Q: What does HSE06 on r2SCAN geometries give for an O atom (bonded to 1 In and 4 Zn; 3.03 Å from the defect) at an O vacancy (charge 0; the missing O was bonded to 1 In and 3 Zn; nearest metals Zn at 1.5 Å, Zn at 2.0 Å, Zn at 2.4 Å, In at 2.5 Å and Zn at 3.1 Å) in a-In-Zn-O (cation ratio In:Zn = 1:5) (remark: such values missed their lab check; a learned potential made the glass)?
A: The C_Q(¹⁷O) is -4.24 MHz.